compound, space group, functional, result
IrSi3P2, P1, r2SCAN meta-GGA, mean Bader charge on iridium atoms -1.16 e; mean Bader charge on silicon atoms 1.32 e; mean Bader charge on phosphorus atoms -1.40 e
LaMg3Cu, P21/m, r2SCAN meta-GGA, La 5d PDOS per atom integrated over occupied states 2.9; normalized first moment of the occupied La 5d projected density of states about EF -1.75 eV; La 4f PDOS per atom integrated over occupied states 0.2; normalized first moment of the occupied La 4f projected density of states about EF -1.28 eV; Cu 3d PDOS per atom integrated over occupied states 9.8; normalized first moment of the occupied Cu 3d projected density of states about EF -3.25 eV
orthorhombic B14NaSc, No. 74, r2SCAN meta-GGA, magnitude of e²qQ/h at the Sc site 49.0 MHz; highest ν_NQR(Sc) 9.69 MHz
rhombohedral BiBr6K2Rb, No. 146, r2SCAN+rVV10, second-order elastic constant C11 22.1 GPa; second-order elastic constant C12 15.9 GPa; second-order elastic constant C13 11.7 GPa; second-order elastic constant C33 13.7 GPa; second-order elastic constant C44 5.3 GPa; second-order elastic constant C14 -1.1 GPa
SrPdF6, R-3m, r2SCAN meta-GGA, slope of Eg versus pressure 0.0 meV/GPa; theoretical band gap volume deformation potential 0.00 eV; theoretical aV (lowest direct gap) -0.45 eV; bulk modulus −V(∂P/∂V) 64.3 GPa
trigonal Ba3O9Ru2Sr, No. 164, r2SCAN meta-GGA, nearest-neighbour Ru–O distance 1.88 Å; nearest-neighbour Sr–O distance 2.36 Å; nearest-neighbour Ba–O distance 2.86 Å
hexagonal Al3BaCu2, No. 191, r2SCAN meta-GGA, average Bader volume of Ba 24.5 Å^3; average Bader volume of Cu 20.1 Å^3; average Bader volume of Al 16.8 Å^3
cubic AuCuNiZn, No. 216, r2SCAN meta-GGA, lightness (L*) 81; a* (CIELAB colour) -3; b* value 0.00; chroma (C*ab) 3
monoclinic NS2Sc6, No. 14, r2SCAN meta-GGA, width of the hyperbolic frequency range 0.00 eV; ⟨ε2^inter⟩ (800–2500 nm) 26
orthorhombic AuSrTe3Y, No. 62, r2SCAN+rVV10, zz component of the Sr electric-field-gradient tensor in its principal axis system 2.80 ×10²¹ V/m²; quadrupole asymmetry parameter for strontium 0.75; magnitude of e²qQ/h at the Sr site 20.6 MHz; highest ν_NQR(Sr) 3.28 MHz; zz component of the Y electric-field-gradient tensor in its principal axis system -2.10 ×10²¹ V/m²; quadrupole asymmetry parameter for yttrium 0.36
LaCuSb, P-6m2, r2SCAN meta-GGA, DOS at the Fermi level 0.73 per eV per atom
Rb2NiPdCl6, Fm-3m, r2SCAN+U, Rb 4p PDOS per atom integrated over occupied states 6.0; band center ε_4p − E_VBM of occupied Rb states -9.05 eV; Ni 3d PDOS per atom integrated over occupied states 8.3; band center ε_3d − E_VBM of occupied Ni states -3.43 eV; Pd 4d PDOS per atom integrated over occupied states 8.6; band center ε_4d − E_VBM of occupied Pd states -2.16 eV